Calculations on hexagonal InPGe [P63/mmc] (lattice fixed to that of InBGe) with PBEsol yield a near-Fermi-level density of states (DOS, window half-width ≈ 0.2 eV) of 0.427 states/eV per atom.
Calculations on trigonal Cu2MgSiO4 [P-3m1] (under an applied pressure of 6 GPa) with PBE (remark: doubtful) yield a near-Fermi-level density of states (DOS, window half-width ≈ 0.2 eV) of 0.297 states/eV per atom.
With r2SCAN+rVV10, we obtain for orthorhombic Sn2AsI [Pmc21] a near-Fermi-level density of states (DOS, window half-width ≈ 0.2 eV) of 0.164 states/eV per atom.
With r2SCAN, we obtain for trigonal CoAgSn2 [P-3m1] a near-Fermi-level density of states (DOS, window half-width ≈ 0.2 eV) of 0.590 states/eV per atom and a ⟨v_F⟩ of 5.833 10⁵ m/s.
Calculations on orthorhombic MoGeSi [Cmcm] with LDA (remark: doubtful) yield a near-Fermi-level density of states (DOS, window half-width ≈ 0.2 eV) of 0.153 states/eV per atom.
With PBEsol, we obtain for trigonal AlMoN2 [P-3m1] (under an applied pressure of 3 GPa) a near-Fermi-level density of states (DOS, window half-width ≈ 0.2 eV) of 0.274 states/eV per atom and a ⟨v_F⟩ of 6.617 10⁵ m/s.
Calculations on trigonal Hf5TaC4 [P-3m1] (lattice fixed to that of Hf5VC4) with PBEsol (remark: doubtful: the k-mesh, or the interpolation on it, may be too coarse) yield a near-Fermi-level density of states (DOS, window half-width ≈ 0.2 eV) of 0.349 states/eV per atom.
Calculations on tetragonal Y2CuO4 [I4/mmm] with PBEsol yield a near-Fermi-level density of states (DOS, window half-width ≈ 0.2 eV) of 0.097 states/eV per atom.
Calculations on WTiIr2Co4 [Amm2] with PBE yield a near-Fermi-level density of states (DOS, window half-width ≈ 0.2 eV) of 0.756 states/eV per atom.
With PBE, we obtain for orthorhombic VTaO4 [Cmmm] a near-Fermi-level density of states (DOS, window half-width ≈ 0.2 eV) of 0.515 states/eV per atom, a spin polarization near E_F of 94.56 %, a Hill-averaged shear modulus G_H of 93.57 GPa, a modulus of elasticity (Hill average) of 243.3 GPa, a maximum site-projected spin moment of 1.755 μ_B and a Poisson's ratio (Hill) of 0.300.
With MS2, we obtain for trigonal GaBAsSb [P3m1] a near-Fermi-level density of states (DOS, window half-width ≈ 0.2 eV) of 0.406 states/eV per atom and a ⟨v_F⟩ of 8.446 10⁵ m/s.
Calculations on Pt3PdGeSi3 [Pm] (-2.4% uniaxial strain along [010]) with PBEsol yield a near-Fermi-level density of states (DOS, window half-width ≈ 0.2 eV) of 0.244 states/eV per atom, an energy relative to the unstrained structure of 3.548 meV/atom and a uniaxial stress (tension positive) of -3.135 GPa.
Calculations on La2AlNiO6 [P4/mmm] (+1% biaxial strain in the (001) plane, other dimensions held) with r2SCAN (remark: doubtful) yield a near-Fermi-level density of states (DOS, window half-width ≈ 0.2 eV) of 0.122 states/eV per atom, a spin polarization near E_F of -3.30 % and a maximum site-projected spin moment of 0.611 μ_B.
Calculations on ε-niobium mononitride with PBE yield a near-Fermi-level density of states (DOS, window half-width ≈ 0.2 eV) of 0.642 states/eV per atom.
Calculations on AgCuS2 [P21/c] (+2.4% biaxial strain in the (001) plane, other dimensions held) with PBE yield a near-Fermi-level density of states (DOS, window half-width ≈ 0.2 eV) of 0.409 states/eV per atom, an energy relative to the unstrained structure of 7.838 meV/atom and an average in-plane stress (tensile positive) of 2.582 GPa.
With r2SCAN, we obtain for tetragonal TiGe2 (titanium digermanide) [I4/mmm] a near-Fermi-level density of states (DOS, window half-width ≈ 0.2 eV) of 0.836 states/eV per atom, a ⟨v_F⟩ of 4.645 10⁵ m/s and a relative energy E_rel (reference: Fddd structure) of 188.5 meV/atom.
Calculations on Li4CoZnIn2 [R3m] (-1.6% biaxial strain in the (10-10) plane) with PBEsol yield a near-Fermi-level density of states (DOS, window half-width ≈ 0.2 eV) of 0.441 states/eV per atom, an energy relative to the unstrained structure of 2.831 meV/atom and an average in-plane stress (tensile positive) of -1.950 GPa.
Calculations on tetragonal TaNbSe8 [P422] (+0.8% isotropic strain within the (001) plane) with SCAN yield a near-Fermi-level density of states (DOS, window half-width ≈ 0.2 eV) of 0.246 states/eV per atom.
With r2SCAN, we obtain for monoclinic Ni3Sn2Sb2 [C2/m] a near-Fermi-level density of states (DOS, window half-width ≈ 0.2 eV) of 0.398 states/eV per atom.
Calculations on monoclinic InSb3Se3Te3 [Cm] with LDA (remark: doubtful) yield a near-Fermi-level density of states (DOS, window half-width ≈ 0.2 eV) of 0.046 states/eV per atom.
Calculations on TiNbMo2 [Imm2] (+2.4% biaxial strain in the (001) plane, other dimensions held) with PBEsol yield a near-Fermi-level density of states (DOS, window half-width ≈ 0.2 eV) of 0.951 states/eV per atom, an energy relative to the unstrained structure of 23.35 meV/atom and an average in-plane stress (tensile positive) of 9.802 GPa.
With PBE+D3(BJ), we obtain for monoclinic ZrSnS2Se2 [Cm] (+2.4% biaxial strain in (100), no Poisson relaxation) (remark: doubtful) a near-Fermi-level density of states (DOS, window half-width ≈ 0.2 eV) of 0.194 states/eV per atom.
With PBEsol, we obtain for monoclinic In3AuSn [Cm] a near-Fermi-level density of states (DOS, window half-width ≈ 0.2 eV) of 0.408 states/eV per atom.
With r2SCAN, we obtain for SnPb2CGe2 [I-4m2] a near-Fermi-level density of states (DOS, window half-width ≈ 0.2 eV) of 0.231 states/eV per atom.
Calculations on tetragonal Sr2HfNbO6 [P4/mmm] ([110] axis strained uniaxially by +0.75%) with LDA yield a near-Fermi-level density of states (DOS, window half-width ≈ 0.2 eV) of 0.243 states/eV per atom, an energy relative to the unstrained structure of 0.737 meV/atom and a uniaxial stress (tension positive) of 2.595 GPa.
With PBE, we obtain for rhombohedral PtPd3 [R-3m] a near-Fermi-level density of states (DOS, window half-width ≈ 0.2 eV) of 1.932 states/eV per atom and a ⟨v_F⟩ of 3.086 10⁵ m/s.
Calculations on rhombohedral CuBiO2 [R-3m] with PBEsol (remark: doubtful) yield a near-Fermi-level density of states (DOS, window half-width ≈ 0.2 eV) of 0.143 states/eV per atom.
With PBE, we obtain for TaNb [R-3m] a near-Fermi-level density of states (DOS, window half-width ≈ 0.2 eV) of 1.377 states/eV per atom and a ⟨v_F⟩ of 4.668 10⁵ m/s.
With r2SCAN, we obtain for monoclinic Hf2ZrTiN4 [C2/m] a near-Fermi-level density of states (DOS, window half-width ≈ 0.2 eV) of 0.361 states/eV per atom.
With r2SCAN+rVV10, we obtain for hexagonal TiMoSe4 [P-6m2] ([0001] axis strained uniaxially by +2%) (remark: doubtful) a near-Fermi-level density of states (DOS, window half-width ≈ 0.2 eV) of 0.153 states/eV per atom.
With LAK, we obtain for trigonal AuYO2 [P3m1] (lattice fixed to that of AuBiO2) a near-Fermi-level density of states (DOS, window half-width ≈ 0.2 eV) of 0.242 states/eV per atom and a ⟨v_F⟩ of 2.077 10⁵ m/s.
With rSCAN, we obtain for tetragonal Cu2PbPAs [P4mm] a near-Fermi-level density of states (DOS, window half-width ≈ 0.2 eV) of 0.354 states/eV per atom.